First-principles data

r2SCAN with HSE06 band edges predicts that an Al(Ti) center in aluminum titanium oxide Al4TiO8 (C2/m) (remark: further charges may be stable) has an emission linewidth at 300 K for electron capture by the 0 charge state of 0.78 eV.
r2SCAN+rVV10 gives Sr3Pt intermetallic (Cmcm) a ΔHf of -0.51 eV atom⁻¹.
r2SCAN with HSE06 band edges predicts that a Si(As) center in CaAs2O6 (P-31m) (remark: further charges may be stable) has a (-/0) CTL above the VBM of 1.92 eV and a (-/0) CTL below the CBM of 3.79 eV.
r2SCAN+rVV10 gives a random alloy of Si0.875Cr0.125Se2 (P21/c) a cell volume per atom of 27.0 A^3/atom.